Pb2SnMg3As3Sb3 in No. 8 by PET-MAD-S 1.6 (machine-learned potential) -> lowest zone-center optical phonon frequency (negative if imaginary) 30.51 cm-1
MoFeGa in I4mm by DFT (PBEsol) (remark: doubtful) -> lowest zone-center optical phonon frequency (negative if imaginary) 191.3 cm-1
TaW2C in Cmmm by DFT (r2SCAN) -> lowest zone-center optical phonon frequency (negative if imaginary) 92.13 cm-1
SiBr3At in No. 31 by PET-MAD-S 1.6+D3(BJ) (machine-learned potential) -> lowest zone-center optical phonon frequency (negative if imaginary) 20.69 cm-1